{"formula": "BaCdPt2Al", "sg": "I-4m2", "xc": "AM05", "density of states within about 0.2 eV of the Fermi energy [states/eV per atom]": 0.458}